Computed values

Task: estimate the RPBE ΔSCF on r2SCAN+rVV10 geometries result for a surface Ni atom (bonded to 6 Al and 3 Ni, and to S of the adsorbate; 0.2 Å below the adsorbate-free surface's top heavy atom; one of 2 alike) beside reacted SF4 (split into S (on Al and Ni), 2 × F (on Al and Ni) and 2 × F (on Al)) on bare (110) face of NiAl (surface coverage 1.08 nm⁻²) (remark: its lab check passed, but had no case like this; other products may be lower).
Answer: core-level Ni 2p3/2 binding energy (from the Fermi level, calibrated to one measured line) 852.67 eV and core-level Ni 2p3/2 binding-energy shift (relative to the substrate's own line) -0.20 eV

Task: estimate the RPBE ΔSCF on r2SCAN+rVV10 geometries result for a surface Ni atom (bonded to 4 Si, and to S of the adsorbate; 0.2 Å above the adsorbate-free surface's top heavy atom) beside reacted SF6 (split into F3S (on Ni) and 3 × F (on Si)) on bare NiSi(010), in the setting Pnma, whose b is the shortest axis (coverage 0.89 per nm²) (remark: its lab check passed, but had no case like this; the thin slab distorts; the surface is metastable, as it has a lower form; its calibration, in a metal, may not carry over; other products may be lower).
Answer: core-level Ni 2p3/2 binding energy (from the Fermi level, calibrated to one measured line) 854.05 eV